Compound & System & Method & Remark & Segregation energy from a substitutional site in bulk Rh (negative if bound) (most stable site) [eV] \\
\hline
Nb at the Σ5 symmetric tilt grain boundary on the (310) plane with [001] tilt axis in fcc Rh & one impurity atom per 0.91 nm² & GGA-PBEsol & the same calculation in r2SCAN missed its lab check & -0.22 \\